compound & space group & functional & remark & E_form [eV atom⁻¹] \\
\hline
Ni4Rh & I4/m & vdW-DF-cx & doubtful: it includes the strain energy of another functional's geometry & 0.0 \\
Pt₂TiS₃Se₃ & P3m1 & vdW-DF-C09 & - & -0.7 \\
Mn₆Hg₂S₇Se & P3m1 & MACE-MPA-0 (machine-learned potential) & not the ground state & -0.4 \\
Ge₇Se₆Te & C2/m & LAK & doubtful: it includes the strain energy of another functional's geometry & 0.0 \\